With r2SCAN, we obtain for CaMnTiN$_{3}$ (P4/nmm) a calculated least direct gap of 0.63 eV.
With r2SCAN+rVV10, we obtain for MoCoPd$_{3}$P$_{5}$ (P2$_{1}$) a formation energy of -0.45 eV/atom.
Calculations on BaMnSbSe$_{4}$ (P$\bar{1}$) with r2SCAN yield a calculated band gap of 1.33 eV.
With r2SCAN, we obtain for Sc$_{5}$Ge$_{2}$ (Pmc2$_{1}$) a volume of 21.8 Å³/atom.
With r2SCAN, we obtain for CoSbP$_{2}$ (Immm) (non-spin-polarized) a density of 5.80 g/cm³, a cohesive energy of 3.61 eV/atom and a states at Fermi level of 0.009 per eV per atom.
With r2SCAN+U, we obtain for SrMnWO$_{6}$ (P2$_{1}$/c) a magnetic moment of 0.00 μB/atom.
Calculations on LaGeO₂(PO₄) (#2) (no spin) with r2SCAN+rVV10 yield a volume of 11.2 Å³/atom.
Calculations on PdPtAl4 (P4/mmm) with r2SCAN yield a volume of 17.1 Å³/atom.
With r2SCAN, we obtain for LuGa$_{4}$ (I4/mmm) a density of 8.13 g/cm³, a cohesive energy of 3.50 eV/atom and a states at Fermi level of 0.291 per eV per atom.
Calculations on SiAs$_{2}$Se$_{5}$ (C2/m) with r2SCAN yield a magnetic moment of 0.00 μB/atom.
Calculations on Zn$_{9}$Fe$_{3}$N$_{8}$ (P$\bar{1}$) with r2SCAN yield a largest atomic moment of 3.20 μB, a magnetisation of 0.00 T, a size of the spin polarisation at Fermi level of 0.00 % and a lead of parallel spins over the best other order of -80 meV per magnetic atom.
Calculations on the (023) Bi$_{2}$Mg$_{10}$Te$_{7}$ surface (C2) with r2SCAN+rVV10 yield a surface energy of 0.48 J/m2.